First-principles data

formula	space group	theory	result
Rb2IF	P4/nmm, #129	r2SCAN+rVV10	atomic volume 34.6 A^3/atom
Rb2ScGaI6	R-3, #148	r2SCAN+rVV10	ΔHf -1.31 eV/atom
Pd4CuAl	C2/m, #12	r2SCAN	mean Bader charge on palladium atoms -0.56 e; mean Bader charge on copper atoms 0.22 e; mean Bader charge on aluminum atoms 2.02 e
Ti4VB6	Cmmm, #65	r2SCAN	atomic volume 9.8 A^3/atom